DFT results

Calculations on Ti2Sn3S7Se3 [P3m1] (+0.75% uniaxial strain along [11-20]) with rVV10 (remark: doubtful: the cells may differ in a second way, such as a distortion that only some of them made, so their differences needn't come from the stated change) yield a calculated Eg (direct) of 0.298 eV.
Calculations on InAl7N5AsP2 [Pm] (+2% uniaxial strain along [010]) with DFT-HSE06 yield a calculated Eg (direct) of 0.646 eV.
Calculations on NaCuSe [Cmcm] with DD-PBE0 yield a calculated Eg (direct) of 3.274 eV.
With CAM-B3LYP, we obtain for AlGa3P2Sb2 [C2] (-1% biaxial strain in the (100) plane) a calculated Eg (direct) of 4.303 eV.
With mBJ, we obtain for SnGeSi4 [Imm2] (at 2 GPa) a calculated Eg (direct) of 0.875 eV.
Calculations on SiC [P42/mnm] (+1.6% biaxial strain in the (001) plane, other dimensions held) with DFT-PBEsol yield a calculated Eg (direct) of 2.955 eV. In experiments on unstrained SiC (cubic, F-43m), the smallest direct gap is 6.0 eV (300 K).
With evGW0@r2SCAN, we obtain for KLiZnSe2 [I-4m2] a calculated Eg (direct) of 3.595 eV.
Calculations on HfSn2GeO8 [Cmm2] with DSH yield a calculated Eg (direct) of 4.922 eV.